Simulation summary

Compound & Case & Method & Remark & Result \\
\hline
thermal ALD of Al3Ta on Al-terminated Al3Ta(110) from Ta(CH3)3Cl2, then Al(CH3CH(CH2)CH3)3 & doses: 10 Pa for 2 s then 100 Pa for 10 s, with 5 s purges & a mean-field microkinetic model on optB88-vdW//rev-vdW-DF2 (worse than guessing on published processes) & this model missed its lab check; growth from the precursor alone may be false; the model has no sink for the precursor's carbon, so any that stays limits growth; saturation is unsure, as dense layers rebuild the surface; the cycles deposit an excess of the co-reactant's metal, off the film's composition; the amount may depend on the film's assumed reach; the co-reactant alone keeps depositing its own metal & net number of Al atoms deposited per unit area per cycle at 300 °C 1.1e+06 atoms/nm²; net number of Ta atoms deposited per unit area per cycle at 300 °C 12 atoms/nm² \\
thermal ALD of Al3Sc on Al/Sc-terminated Al3Sc(111) from ScBr3, then Al(N(CH3)2)3, then H2 & doses: 10 Pa for 2 s then 100 Pa for 10 s then 100 Pa for 10 s, with 5 s purges & a mean-field microkinetic model on optB88-vdW//rev-vdW-DF2 (worse than guessing on published processes) & this model missed its lab check; saturation is unsure, as dense layers rebuild the surface; no growth of Al3Sc, with solid C favoured; that may be false, as this functional puts deposition too far uphill & net number of Al atoms deposited per unit area per cycle at 200 °C 0.00 atoms/nm²; net number of Sc atoms deposited per unit area per cycle at 200 °C 0.00 atoms/nm² \\
thermal ALD of RuAl on Al-terminated RuAl(100) from Ru(acac)2(CO)2, then AlCl3, then H2 & doses: 10 Pa for 2 s then 100 Pa for 10 s then 100 Pa for 10 s, with 5 s purges, acac: acetylacetonate & a mean-field microkinetic model on r²SCAN+rVV10//rev-vdW-DF2 (worse than guessing on published processes) & this model missed its lab check; the model has no sink for the precursor's carbon, so any that stays limits growth; saturation is unsure, as dense layers rebuild the surface; no growth of RuAl, with solid Al2O3 favoured; that may be false, as this functional puts deposition too far uphill & net number of Al atoms deposited per unit area per cycle at 100 °C 0.00 atoms/nm²; net number of Ru atoms deposited per unit area per cycle at 100 °C 0.00 atoms/nm²; net number of Al atoms deposited per unit area per cycle at 300 °C 0.00 atoms/nm²; net number of Ru atoms deposited per unit area per cycle at 300 °C 0.00 atoms/nm² \\
thermal ALD cycle Ti(CH$_3$)Cl$_3$ → purge → Al(C$_2$H$_5$)$_3$ → purge for Al$_3$Ti on the Al-terminated (110) surface of Al$_3$Ti & doses: 10 Pa for 2 s then 100 Pa for 10 s, with 5 s purges & a mean-field microkinetic model on RPBE//rev-vdW-DF2 (worse than guessing on published processes) & this model missed its lab check; the model has no sink for the precursor's carbon, so any that stays limits growth; saturation is unsure, as dense layers rebuild the surface; no growth of Al3Ti; that may be false, as this functional puts deposition too far uphill & net number of Al atoms deposited per unit area per cycle at 100 °C 0.00 atoms/nm²; net number of Ti atoms deposited per unit area per cycle at 100 °C 0.00 atoms/nm²; net number of Al atoms deposited per unit area per cycle at 200 °C 0.00 atoms/nm²; net number of Ti atoms deposited per unit area per cycle at 200 °C 0.00 atoms/nm² \\
thermal ALD of IrAl on Al/Ir-terminated IrAl(110) from Ir(CH2CHCH2)3, then AlCl3, then H2 & doses: 10 Pa for 2 s then 100 Pa for 10 s then 100 Pa for 10 s, with 5 s purges & a mean-field microkinetic model on rev-vdW-DF2 (worse than guessing on published processes) & this model missed its lab check; the model has no sink for the precursor's carbon, so any that stays limits growth; no growth of IrAl, with solid C favoured; that may be false, as this functional puts deposition too far uphill; not yet steady & net number of Al atoms deposited per unit area per cycle at 100 °C 0.00 atoms/nm²; net number of Ir atoms deposited per unit area per cycle at 100 °C 0.00 atoms/nm² \\
thermal ALD of TiAl on Al-terminated γ-TiAl(110) from TiCpCl3, then Al(CH3)2Cl, then H2 & doses: 10 Pa for 2 s then 100 Pa for 10 s then 100 Pa for 10 s, with 5 s purges & a mean-field microkinetic model on rev-vdW-DF2 (worse than guessing on published processes) & this model missed its lab check; the model has no sink for the precursor's carbon, so any that stays limits growth; saturation is unsure, as dense layers rebuild the surface; no growth of TiAl, with solid TiC favoured; that may be false, as this functional puts deposition too far uphill; not yet steady & net number of Al atoms deposited per unit area per cycle at 200 °C 0.00 atoms/nm²; net number of Ti atoms deposited per unit area per cycle at 200 °C 0.00 atoms/nm² \\
CoAl-on-CoAl(110) thermal ALD (Al/Co-terminated starting surface, CoCl$_2$ pulse, then Al(CH$_3$)$_3$ pulse, then H$_2$ pulse) & doses: 10 Pa for 2 s then 100 Pa for 10 s then 100 Pa for 10 s, with 5 s purges & a mean-field microkinetic model on RPBE//rev-vdW-DF2 (worse than guessing on published processes) & this model missed its lab check; growth from the precursor alone may be false; self-limited growth, off the film's composition, with solid C favoured & net number of Al atoms deposited per unit area per cycle at 100 °C 0.00 atoms/nm²; net number of Co atoms deposited per unit area per cycle at 100 °C 2.1 atoms/nm²; net number of Al atoms deposited per unit area per cycle at 200 °C 0.00 atoms/nm²; net number of Co atoms deposited per unit area per cycle at 200 °C 3.5 atoms/nm²; net number of Al atoms deposited per unit area per cycle at 300 °C 0.32 atoms/nm²; net number of Co atoms deposited per unit area per cycle at 300 °C 4.9 atoms/nm² \\
thermal ALD of CuAl2 on Al-terminated θ-CuAl2(001) from [Cu(Me-amd)]2, then AlI3, then H2 & doses: 10 Pa for 2 s then 100 Pa for 10 s then 100 Pa for 10 s, with 5 s purges, Me-amd: N,N'-dimethylacetamidinate & a mean-field microkinetic model on rev-vdW-DF2 (worse than guessing on published processes) & this model missed its lab check; growth from the precursor alone may be false; the precursor already loosens a ligand as it lands; the model has no sink for the precursor's carbon, so any that stays limits growth; saturation is unsure, as dense layers rebuild the surface; no growth of CuAl2, with solid C favoured; that may be false, as this functional puts deposition too far uphill; not yet steady & net number of Al atoms deposited per unit area per cycle at 200 °C 0.00 atoms/nm²; net number of Cu atoms deposited per unit area per cycle at 200 °C 0.00 atoms/nm² \\
thermal ALD of RhAl on Al/Rh-terminated RhAl(110) from Rh(acac)3, then Al(CH3)2Cl, then H2 & doses: 10 Pa for 2 s then 100 Pa for 10 s then 100 Pa for 10 s, with 5 s purges, acac: acetylacetonate & a mean-field microkinetic model on rev-vdW-DF2 (worse than guessing on published processes) & this model missed its lab check; the model has no sink for the precursor's carbon, so any that stays limits growth; no growth of RhAl, with solid Al2O3 favoured; that may be false, as this functional puts deposition too far uphill & net number of Al atoms deposited per unit area per cycle at 100 °C 0.00 atoms/nm²; net number of Rh atoms deposited per unit area per cycle at 100 °C 0.00 atoms/nm² \\
NiAl on Al/Ni-terminated NiAl(110) (thermal ALD, dosing order: Ni(Me-amd)2, Al(C$_2$H$_5$)$_3$) & doses: 10 Pa for 2 s then 100 Pa for 10 s, with 5 s purges, Me-amd: N,N'-dimethylacetamidinate & a mean-field microkinetic model on rev-vdW-DF2 (worse than guessing on published processes) & this model missed its lab check; growth from the precursor alone may be false; the precursor already loosens a ligand as it lands; the model has no sink for the precursor's carbon, so any that stays limits growth; unlimited, CVD-like growth from an endless supply of gas, off the film's composition, with solid C favoured & net number of Al atoms deposited per unit area per cycle at 400 °C 94 atoms/nm²; net number of Ni atoms deposited per unit area per cycle at 400 °C 4100 atoms/nm² \\